Relaxed structures from a DFT study of Fe on In's site at the In core of the 90° Shockley partial in InP (F-43m)

They can include metastable forms and reference structures, such as a clean host or a free molecule. Learned potentials proposed many of the starting structures, and made any amorphous part.

The defect in the dipole's cell (FeIn287P288, charge +1, net moment 4 μB), relaxed in r2SCAN:
576
Lattice="20.4103 -20.5032 0.021 22.9027 20.5032 -0.0398 0 0 16.707" pbc="T T T"
P 11.419 -10.674 0.022
P 21.136 -7.263 0.006
P 28.303 -7.262 0.004
In 8.964 -6.371 0.016
In 23.545 -6.4 0.003
In 30.703 -6.425 0.026
P 30.782 -3.859 0.013
P 37.7 -3.925 -0.001
P 8.877 -3.808 0.016
P 23.688 -3.838 0.001
In 3.98 -2.981 0.002
In 18.917 -2.983 -0.002
In 26.095 -2.96 -0.007
P 3.626 -0.43 0
In 8.271 0.445 0.028
P 36.886 2.937 -0.009
P 22.057 2.987 -0.009
P 14.995 3.107 -0.005
In 17.371 3.908 0.004
In 24.477 3.863 -0.012
P 17.44 6.449 0.012
P 24.595 6.418 -0.005
P 31.883 6.356 0.039
In 34.308 7.245 -0.007
In 12.661 7.271 -0.01
In 19.833 7.286 0
In 27.017 7.264 0
P 12.651 9.807 -0.007
P 19.844 9.837 0.006
P 27.055 9.826 -0.006
In 15.047 10.636 0.037
In 22.24 10.696 -0.008
In 29.475 10.682 0.006
P 29.451 13.249 -0.016
P 22.191 13.255 -0.015
In 17.397 14.03 -0.002
In 24.596 14.107 -0.022
In 19.647 17.495 -0.034
In 31.865 3.777 0.113
P 15.01 13.183 0.091
In 14.549 0.594 0.22
In 33.186 -3.083 0.291
P 33.937 -0.612 0.904
In 12.063 0.598 1.468
P 36.012 -0.625 1.741
P 12.753 -3.718 1.929
In 12.673 -6.3 2.028
P 30.041 -0.495 2.01
In 25.366 0.444 1.993
In 40.878 0.45 2.022
P 11.427 3.037 2.019
In 6.751 3.91 2.038
In 9.067 7.29 2.033
In 23.236 17.514 2.044
P 22.883 20.064 2.011
P 17.639 -17.505 2.082
In 20.051 -16.649 2.082
P 19.921 -14.095 2.087
P 27.086 -14.052 2.065
In 15.033 -13.265 2.096
In 22.327 -13.242 2.084
P 15.036 -10.684 2.09
P 22.288 -10.685 2.087
P 29.452 -10.674 2.078
In 31.86 -9.888 2.095
In 10.216 -9.771 2.114
In 17.464 -9.821 2.094
In 24.687 -9.823 2.086
P 31.846 -7.352 2.097
P 17.512 -7.253 2.099
P 24.719 -7.267 2.089
P 10.236 -7.183 2.102
In 19.94 -6.402 2.095
In 27.117 -6.418 2.087
P 27.221 -3.86 2.08
P 5.235 -3.818 2.102
P 20.087 -3.84 2.099
In 36.518 -3.139 2.102
In 22.514 -2.968 2.084
In 29.618 -3.037 2.096
In 7.657 -2.922 2.135
In 15.277 -2.932 2.065
P 15.904 -0.446 2.133
P 22.918 -0.425 2.058
In 4.818 0.433 2.105
In 18.274 0.428 2.116
P 4.399 2.974 2.063
P 18.501 2.984 2.088
P 25.698 2.991 2.064
In 35.549 3.718 2.079
In 28.155 3.821 2.074
In 13.787 3.948 2.06
In 20.895 3.856 2.088
P 35.511 6.315 2.068
P 21.004 6.412 2.089
P 28.24 6.389 2.082
P 13.843 6.48 2.09
In 30.674 7.234 2.131
In 16.248 7.271 2.101
In 23.405 7.281 2.087
P 16.248 9.815 2.12
P 23.438 9.84 2.083
P 30.706 9.816 2.094
In 18.64 10.667 2.096
In 25.849 10.697 2.081
P 18.591 13.219 2.095
P 25.818 13.259 2.07
In 20.978 14.089 2.076
In 28.234 14.123 2.075
P 20.849 16.646 2.055
In 34.228 -6.533 2.226
P 7.277 -0.377 2.211
P 33.034 2.883 2.251
P 34.169 -3.995 2.413
In 32.347 0.416 2.651
P 12.315 -0.431 3.844
P 39.592 -0.432 4.045
In 28.814 0.427 4.043
In 37.104 0.429 3.988
In 11.638 -2.895 4.09
P 3.558 -0.45 4.141
P 26.422 -0.437 4.137
In 1.151 0.433 4.134
P 14.923 2.973 4.126
P 36.862 2.971 4.146
P 7.877 3.107 4.137
In 39.302 3.841 4.126
In 10.262 3.952 4.109
P 10.26 6.49 4.12
P 24.445 16.648 4.137
In 19.647 17.529 4.131
P 21.235 -17.521 4.174
In 23.63 -16.659 4.175
P 16.282 -14.101 4.179
P 23.511 -14.106 4.175
In 18.705 -13.245 4.176
In 25.902 -13.245 4.172
P 11.422 -10.685 4.193
P 18.678 -10.683 4.179
P 25.856 -10.695 4.175
In 28.25 -9.864 4.169
In 13.834 -9.769 4.171
In 21.093 -9.83 4.178
P 21.135 -7.269 4.18
P 28.248 -7.324 4.176
P 13.859 -7.183 4.151
In 30.66 -6.586 4.19
In 16.309 -6.366 4.187
In 23.542 -6.405 4.177
In 9.031 -6.25 4.191
P 30.64 -4.064 4.168
P 37.712 -3.898 4.203
P 16.425 -3.801 4.199
P 23.676 -3.846 4.174
P 9.068 -3.642 4.192
In 3.945 -2.995 4.177
In 18.892 -2.966 4.186
In 26.082 -2.986 4.167
In 14.705 0.403 4.202
In 21.777 0.436 4.187
P 29.349 2.945 4.186
P 22.078 2.987 4.171
In 17.312 3.835 4.169
In 24.497 3.855 4.159
P 31.878 6.348 4.243
P 17.409 6.393 4.185
P 24.613 6.417 4.167
In 34.31 7.231 4.162
In 12.657 7.299 4.174
In 19.804 7.252 4.176
In 27.032 7.277 4.167
P 12.644 9.836 4.178
P 19.83 9.808 4.18
P 27.079 9.846 4.164
In 15.054 10.622 4.215
In 22.225 10.678 4.172
In 29.502 10.724 4.174
P 22.179 13.235 4.163
P 29.511 13.307 4.156
In 17.399 14.049 4.189
In 24.58 14.091 4.155
P 19.344 -0.433 4.25
In 31.847 3.768 4.333
P 15.031 13.161 4.267
In 8.362 0.591 4.357
In 32.926 -3.12 4.491
P 32.247 -0.631 5.13
In 10.843 0.6 5.62
P 30.167 -0.63 5.951
P 36.133 -0.498 6.132
In 40.839 0.435 6.143
In 29.58 -3.124 6.242
P 4.384 2.979 6.248
P 11.435 3.042 6.164
In 6.751 3.893 6.246
In 13.822 3.866 6.222
In 28.119 3.85 6.248
P 13.838 6.42 6.242
In 9.063 7.294 6.214
P 25.803 13.237 6.241
In 20.976 14.095 6.248
In 28.217 14.094 6.236
P 20.841 16.655 6.224
In 23.229 17.522 6.222
P 22.876 20.075 6.186
P 17.613 -17.516 6.26
In 20.032 -16.661 6.265
P 19.91 -14.104 6.269
P 27.086 -14.064 6.272
In 22.319 -13.252 6.268
In 15.075 -13.217 6.268
P 22.281 -10.694 6.269
P 29.451 -10.668 6.26
P 15.051 -10.648 6.261
In 31.855 -9.866 6.289
In 10.216 -9.778 6.279
In 17.479 -9.81 6.267
In 24.681 -9.835 6.267
P 24.707 -7.28 6.268
P 31.847 -7.328 6.301
P 10.232 -7.19 6.274
P 17.522 -7.248 6.267
In 27.108 -6.45 6.27
In 19.948 -6.401 6.269
In 12.669 -6.307 6.264
P 5.204 -3.855 6.255
P 27.187 -3.896 6.266
P 20.091 -3.843 6.27
P 12.737 -3.722 6.271
In 22.517 -2.976 6.267
In 36.512 -3.046 6.276
In 7.613 -2.937 6.251
In 15.238 -2.918 6.308
P 6.988 -0.448 6.274
P 22.915 -0.434 6.287
In 4.626 0.423 6.272
In 18.096 0.433 6.321
In 25.331 0.458 6.259
P 18.475 2.976 6.263
P 25.676 3.001 6.261
In 20.883 3.839 6.256
In 35.645 3.842 6.277
P 20.996 6.399 6.262
P 28.228 6.41 6.265
P 35.561 6.403 6.252
In 16.233 7.253 6.273
In 23.4 7.264 6.254
In 30.66 7.259 6.307
P 16.244 9.8 6.301
P 23.433 9.824 6.257
P 30.7 9.832 6.269
In 18.637 10.651 6.268
In 25.844 10.676 6.252
P 18.597 13.203 6.267
In 34.239 -6.523 6.37
P 15.63 -0.378 6.434
P 33.223 2.94 6.431
P 34.194 -3.979 6.486
In 33.849 0.465 6.819
P 10.562 -0.449 7.975
In 29.117 0.435 8.195
In 37.371 0.404 8.167
In 10.284 3.926 8.24
P 13.881 -7.211 8.345
In 3.968 -2.987 8.348
In 26.096 -2.962 8.347
In 11.27 -2.909 8.258
P 39.762 -0.451 8.276
P 26.627 -0.433 8.266
In 8.188 0.398 8.33
P 36.886 2.936 8.345
P 7.944 2.971 8.298
P 29.386 2.975 8.314
P 14.991 3.101 8.338
In 24.47 3.859 8.348
In 39.301 3.854 8.322
P 10.255 6.463 8.293
In 34.308 7.246 8.344
In 12.658 7.267 8.321
P 12.65 9.805 8.339
P 27.05 9.82 8.348
In 22.237 10.692 8.345
P 22.186 13.25 8.338
P 29.441 13.237 8.333
In 24.59 14.101 8.329
P 24.46 16.659 8.31
In 19.647 17.495 8.321
P 21.236 -17.522 8.356
In 23.633 -16.66 8.36
P 16.284 -14.09 8.36
P 23.522 -14.103 8.359
In 18.705 -13.238 8.359
In 25.908 -13.216 8.357
P 11.419 -10.674 8.372
P 18.676 -10.676 8.358
P 25.88 -10.665 8.357
In 13.839 -9.789 8.358
In 21.091 -9.824 8.357
In 28.281 -9.822 8.353
P 21.136 -7.263 8.359
P 28.305 -7.267 8.359
In 8.951 -6.383 8.362
In 16.325 -6.388 8.362
In 23.545 -6.401 8.358
In 30.703 -6.427 8.379
P 30.783 -3.861 8.365
P 37.699 -3.925 8.353
P 8.857 -3.826 8.351
P 16.46 -3.829 8.369
P 23.689 -3.839 8.355
In 18.91 -2.983 8.366
P 3.568 -0.442 8.413
P 19.281 -0.441 8.397
In 1.133 0.427 8.354
In 21.707 0.437 8.357
P 22.048 2.983 8.356
In 17.369 3.9 8.353
P 17.437 6.442 8.361
P 24.59 6.414 8.352
P 31.883 6.355 8.392
In 19.83 7.281 8.352
In 27.012 7.258 8.355
P 19.841 9.832 8.359
In 15.046 10.636 8.387
In 29.47 10.673 8.359
P 15.009 13.183 8.444
In 17.397 14.03 8.351
In 31.865 3.776 8.466
In 33.187 -3.084 8.643
In 14.524 0.594 8.566
P 33.939 -0.613 9.255
In 11.992 0.647 9.749
P 36.013 -0.627 10.094
P 12.711 -3.67 10.326
In 25.366 0.443 10.349
P 11.43 3.087 10.328
P 17.637 -17.506 10.44
In 20.048 -16.648 10.444
P 19.919 -14.095 10.444
P 27.105 -14.091 10.431
In 15.032 -13.266 10.449
In 22.324 -13.241 10.442
P 15.036 -10.685 10.446
P 22.289 -10.685 10.442
P 29.455 -10.686 10.437
In 31.861 -9.893 10.443
In 17.464 -9.825 10.448
In 24.688 -9.824 10.443
P 31.846 -7.356 10.449
P 24.722 -7.269 10.443
P 10.232 -7.189 10.448
In 19.942 -6.407 10.45
In 27.12 -6.422 10.441
In 12.659 -6.269 10.403
P 27.225 -3.864 10.433
P 5.224 -3.826 10.447
In 22.515 -2.972 10.44
In 29.621 -3.039 10.449
In 15.246 -2.929 10.437
P 30.046 -0.498 10.361
P 22.92 -0.43 10.421
In 40.865 0.449 10.39
P 4.426 2.971 10.423
P 25.696 2.989 10.421
In 35.548 3.718 10.432
In 20.871 3.846 10.448
In 28.154 3.82 10.428
In 6.798 3.863 10.376
In 13.79 3.981 10.384
P 35.51 6.315 10.421
P 20.991 6.403 10.445
P 28.238 6.387 10.436
P 13.843 6.505 10.432
In 9.078 7.275 10.39
In 16.252 7.277 10.448
In 23.394 7.273 10.441
P 23.432 9.834 10.437
P 30.705 9.813 10.448
In 18.641 10.668 10.449
In 25.843 10.69 10.434
P 18.591 13.22 10.449
P 25.811 13.253 10.422
In 20.977 14.088 10.43
In 28.228 14.113 10.422
P 20.847 16.644 10.41
In 23.235 17.51 10.4
P 22.866 20.058 10.397
In 10.216 -9.776 10.465
P 17.515 -7.257 10.456
P 20.09 -3.846 10.457
In 36.518 -3.14 10.456
In 7.649 -2.954 10.473
In 4.822 0.43 10.478
In 18.157 0.425 10.517
P 18.468 2.975 10.453
In 30.674 7.231 10.484
P 16.249 9.819 10.471
In 34.227 -6.535 10.579
P 7.311 -0.398 10.578
P 15.737 -0.418 10.584
P 33.034 2.882 10.604
P 34.168 -3.996 10.766
In 32.351 0.415 11.003
P 11.779 -0.265 12.266
In 37.095 0.428 12.344
P 39.58 -0.435 12.407
In 28.821 0.426 12.393
P 21.252 -17.519 12.528
In 23.649 -16.657 12.527
P 16.28 -14.104 12.531
P 23.516 -14.106 12.529
In 25.91 -13.254 12.522
In 18.701 -13.247 12.53
P 11.421 -10.685 12.547
P 18.678 -10.687 12.531
P 25.86 -10.704 12.528
In 28.254 -9.869 12.524
In 13.831 -9.768 12.524
In 21.092 -9.833 12.53
P 21.139 -7.274 12.532
P 28.25 -7.329 12.531
P 13.858 -7.18 12.504
In 30.661 -6.589 12.544
In 16.31 -6.369 12.541
In 23.544 -6.406 12.528
In 9.019 -6.293 12.541
P 30.64 -4.067 12.522
P 23.682 -3.85 12.525
P 9.025 -3.694 12.538
In 3.954 -3.002 12.531
In 18.889 -2.974 12.54
In 26.087 -2.987 12.519
In 11.53 -2.844 12.466
P 3.583 -0.455 12.515
P 26.433 -0.44 12.486
In 1.167 0.435 12.499
In 21.755 0.433 12.535
P 29.351 2.945 12.538
P 14.859 3.008 12.488
P 22.067 2.982 12.525
P 36.857 2.97 12.501
P 7.978 3.082 12.497
In 17.279 3.83 12.53
In 39.297 3.84 12.481
In 10.354 3.945 12.465
In 24.489 3.851 12.512
P 17.393 6.389 12.54
P 24.606 6.413 12.521
P 10.279 6.479 12.485
In 19.793 7.247 12.532
In 34.31 7.23 12.516
In 12.667 7.31 12.527
In 27.027 7.271 12.521
P 12.646 9.843 12.532
P 19.826 9.804 12.534
P 27.072 9.84 12.518
In 22.222 10.675 12.526
In 29.494 10.712 12.527
P 22.179 13.234 12.517
P 29.496 13.293 12.508
In 17.4 14.048 12.544
In 24.582 14.09 12.509
P 24.451 16.647 12.492
In 19.647 17.528 12.486
P 37.711 -3.899 12.558
P 16.421 -3.806 12.55
P 19.316 -0.438 12.599
In 14.416 0.476 12.606
P 31.878 6.347 12.597
In 15.057 10.624 12.569
P 15.031 13.162 12.621
In 8.482 0.593 12.664
In 31.848 3.768 12.687
In 32.926 -3.121 12.845
P 32.248 -0.633 13.484
P 30.168 -0.63 14.304
Fe 11.115 0.669 14.253
P 36.128 -0.5 14.488
In 40.838 0.436 14.496
P 22.876 20.073 14.535
P 17.615 -17.516 14.611
In 20.035 -16.661 14.613
P 19.909 -14.104 14.62
P 27.103 -14.078 14.615
In 22.316 -13.25 14.618
In 15.074 -13.222 14.62
P 15.052 -10.654 14.608
P 22.28 -10.693 14.621
P 29.455 -10.674 14.616
In 31.858 -9.867 14.647
In 10.218 -9.78 14.636
In 17.48 -9.816 14.618
In 24.679 -9.832 14.613
P 17.528 -7.256 14.614
P 24.707 -7.278 14.62
P 10.231 -7.193 14.631
In 19.953 -6.407 14.619
In 27.108 -6.449 14.621
In 12.663 -6.294 14.607
P 20.098 -3.851 14.615
P 27.188 -3.895 14.619
P 5.219 -3.842 14.615
P 12.717 -3.701 14.595
In 29.581 -3.124 14.596
In 7.641 -2.966 14.612
In 22.522 -2.98 14.615
In 36.511 -3.047 14.63
In 15.224 -2.912 14.648
P 7.175 -0.431 14.609
P 22.929 -0.439 14.617
In 4.747 0.434 14.584
In 18.042 0.434 14.648
In 25.34 0.458 14.601
P 4.425 2.981 14.59
P 11.417 2.957 14.553
P 18.457 2.974 14.614
P 25.679 3.001 14.609
In 20.87 3.837 14.607
In 35.642 3.842 14.631
In 6.798 3.877 14.609
In 13.797 3.88 14.613
In 28.121 3.851 14.599
P 13.824 6.428 14.607
P 20.991 6.398 14.616
P 28.228 6.41 14.617
P 35.559 6.402 14.606
In 16.228 7.249 14.633
In 9.078 7.287 14.577
In 23.397 7.265 14.608
P 23.434 9.826 14.611
P 30.7 9.833 14.623
In 18.636 10.649 14.622
In 25.846 10.681 14.607
P 18.598 13.202 14.621
P 25.81 13.244 14.596
In 20.977 14.095 14.602
In 28.226 14.1 14.595
P 20.845 16.655 14.577
In 23.234 17.522 14.576
P 31.846 -7.329 14.657
In 34.239 -6.524 14.725
P 15.548 -0.361 14.741
In 30.661 7.259 14.661
P 16.241 9.797 14.656
P 34.193 -3.98 14.841
P 33.221 2.94 14.785
In 33.846 0.464 15.175
P 10.642 -0.4 16.292
In 29.117 0.435 16.548
In 37.369 0.405 16.52
In 11.292 -2.893 16.607
P 39.759 -0.452 16.626
P 26.627 -0.431 16.617
In 10.304 3.915 16.646
P 21.244 -17.523 16.697
In 23.64 -16.661 16.699
P 16.284 -14.09 16.712
P 23.523 -14.103 16.702
In 18.705 -13.238 16.711
In 25.905 -13.207 16.69
P 18.676 -10.676 16.712
P 25.879 -10.658 16.7
In 13.842 -9.796 16.702
In 21.091 -9.823 16.71
In 28.279 -9.815 16.701
P 13.888 -7.222 16.674
In 16.329 -6.391 16.702
P 16.468 -3.833 16.693
P 19.315 -0.444 16.683
In 1.172 0.429 16.675
In 21.731 0.439 16.678
P 7.948 2.998 16.69
P 29.386 2.975 16.666
In 39.301 3.854 16.673
P 10.264 6.453 16.658
P 24.471 16.667 16.664
